Calculated properties

a Ge dangling bond (backed by three Ge) with added F near the interface of GeO2 on Ge(001) (model 2) (0.0 Å into the Ge from interface 2) was studied in DFT (r2SCAN) (remark: one site in one model; shallow levels aren't counted; a lower structure may be missing), where its charge state stable for all Fermi levels in the Ge band gap equals 0.00 e.